Calculated properties

PBE+D3(BJ) run on orthorhombic bismuth selenobromide [Pnma, orthorhombic] finished: longest Br bond length in the first coordination shell = 3.073 angstrom